First-principles data

When the interface of SrZr0.75Hf0.25O3 with SrZrO3, coherently strained to (001)-oriented SrZrO3 is calculated with a dielectric-dependent hybrid+SOC, the valence band offset ΔEv (positive if lower in SrZrO3) is -0.002 eV, the computed Eg(SrZr0.75Hf0.25O3) is 6.027 eV and the computed Eg(SrZrO3) is 5.925 eV.
When the interface of Sr0.5Pb0.5HfO3 with BaZr0.25Hf0.75O3, coherently strained to (001)-oriented BaZr0.25Hf0.75O3 is calculated with a dielectric-dependent hybrid+SOC, the valence band offset ΔEv (positive if lower in BaZr0.25Hf0.75O3) is 0.895 eV, the computed Eg(Sr0.5Pb0.5HfO3) is 4.457 eV and the computed Eg(BaZr0.25Hf0.75O3) is 5.509 eV.
When the interface of AlN with Al0.8125Ga0.1875N, coherently strained to (0001)-oriented AlN is calculated with HSE06+SOC (remark: this method failed a lab check: barrier for holes), the valence band offset ΔEv (positive if lower in Al0.8125Ga0.1875N) is -0.088 eV.
We ran HSE06+SOC on the interface of AlSb with MgS0.4375Te0.5625, coherently strained to (110)-oriented Al0.875Ga0.125Sb and found that its valence band offset ΔEv (positive if lower in MgS0.4375Te0.5625) is 1.447 eV, its computed Eg(AlSb) is 1.534 eV and its computed Eg(MgS0.4375Te0.5625) is 2.730 eV.
We ran a dielectric-dependent hybrid+SOC on the interface of SrSn0.5Ti0.5O3 with KNb0.5Sb0.5O3, coherently strained to (001)-oriented SrTiO3 and found that its valence band offset ΔEv (positive if lower in KNb0.5Sb0.5O3) is 0.150 eV, its computed Eg(SrSn0.5Ti0.5O3) is 5.305 eV and its computed Eg(KNb0.5Sb0.5O3) is 4.954 eV.
When the interface of β-Al0.25Ga1.75O3 with β-AlGaO3, coherently strained to (−201)-oriented β-Al0.25Ga1.75O3 is calculated with a dielectric-dependent hybrid+SOC (remark: this method failed a lab check: barrier for holes), the valence band offset ΔEv (positive if lower in β-AlGaO3) is 0.126 eV.
We ran a dielectric-dependent hybrid+SOC on the interface of β-Al0.75In0.25GaO3 with β-Al0.25Ga1.75O3, coherently strained to (−201)-oriented β-Al0.25In0.25Ga1.5O3 (remark: this method failed a lab check: barrier for holes) and found that its valence band offset ΔEv (positive if lower in β-Al0.25Ga1.75O3) is 0.069 eV.
When the interface of CaZr0.75Sn0.25O3 with KTa0.25Nb0.75O3, coherently strained to (001)-oriented SrTiO3 is calculated with a dielectric-dependent hybrid+SOC, the valence band offset ΔEv (positive if lower in KTa0.25Nb0.75O3) is -0.273 eV, the computed Eg(CaZr0.75Sn0.25O3) is 6.589 eV and the computed Eg(KTa0.25Nb0.75O3) is 3.118 eV.
When KTaO3/PbTi0.5Ge0.5O3 on PbTi0.5Ge0.5O3(001) is calculated with a dielectric-dependent hybrid+SOC, the valence band offset ΔEv (positive if lower in PbTi0.5Ge0.5O3) is -1.169 eV, the computed Eg(KTaO3) is 3.866 eV and the computed Eg(PbTi0.5Ge0.5O3) is 3.337 eV.
When Al0.6875Ga0.3125N/Al0.9375Ga0.0625N on GaN(0001) is calculated with HSE06+SOC (remark: this method failed a lab check: barrier for holes), the valence band offset ΔEv (positive if lower in Al0.9375Ga0.0625N) is 0.078 eV.
We ran a dielectric-dependent hybrid+SOC on the interface of LaAl0.5Sc0.5O3 with SrGeO3, coherently strained to (001)-oriented SrTiO3 and found that its valence band offset ΔEv (positive if lower in SrGeO3) is -0.066 eV, its computed Eg(LaAl0.5Sc0.5O3) is 6.456 eV and its computed Eg(SrGeO3) is 2.206 eV.
When the interface of β-AlIn0.25Ga0.75O3 with β-Ga2O3, coherently strained to (−201)-oriented β-AlIn0.25Ga0.75O3 is calculated with a dielectric-dependent hybrid+SOC (remark: this method failed a lab check: barrier for holes), the valence band offset ΔEv (positive if lower in β-Ga2O3) is -0.025 eV.